Simulation summary

r2SCAN+D4 gives Zr2PTe2 (#166) a ΔE_f of -1.3 eV atom⁻¹.
r2SCAN meta-GGA gives the hexagonal Laves phase MgIr2(11-22) surface a surface energy σ of 2.0 J/m2.
r2SCAN meta-GGA gives the BiCuOSe(201) surface (#129) a surface energy σ of 0.5 J/m2.
r2SCAN meta-GGA predicts that the (011) surface of Cu2SiO3 (P212121) has a surface energy σ of 0.6 J/m2.
r2SCAN+rVV10 predicts that ZrPt8 (I4/mmm) has a bulk modulus B_0 of 267 GPa.
r2SCAN+rVV10 gives the Zn3Ta2O8(110) surface (#15) a semi-local DFT electron affinity (EA) of 3.47 eV and a semi-local DFT ionization potential (IP) of 7.72 eV.
HSE06 hybrid DFT predicts that Na2BaGeO4 (#198) has a ΔE_f of -2.0 eV atom⁻¹.
r2SCAN+U gives ZnMn11O16 (#21) (remark: the magnetic order is undecided) a net spin moment of 0.2 Bohr magnetons per atom.
r2SCAN meta-GGA gives Mg4Rh7As6 (#229) a ΔE_f of -0.7 eV atom⁻¹.
r2SCAN meta-GGA gives the neutral V_N defect in ScTaN2 (#194) (N-rich) an E_f of 4.6 eV.
r2SCAN meta-GGA gives the neutral V_Ir defect in La6Ir3Ag (#8) a net moment change per monovacancy (ΔM_vac) of 1.82 Bohr magnetons.
HSE06 hybrid DFT gives RbCuMnSe2 (#119) a theoretical smallest valence-to-conduction band separation at the same k-point of 2.73 eV.
r2SCAN meta-GGA gives La6CoSn2 (#38) a bulk modulus B_0 of 45 GPa.
r2SCAN meta-GGA gives Mg3V2O8 (#64) an electron self-trapping energy of 0.79 eV, an electron polaron level below the CBM of 1.73 eV and a V-site electron polaron level below the conduction band edge of 1.73 eV.
HSE06 hybrid DFT gives Ag2HgSiSe4 (#31) a theoretical smallest valence-to-conduction band separation at the same k-point of 1.03 eV and a theoretical band gap including spin-orbit coupling of 1.01 eV.
r2SCAN meta-GGA gives the YGa31O48(01-1) surface (#1) a surface energy σ of 1.5 J/m2.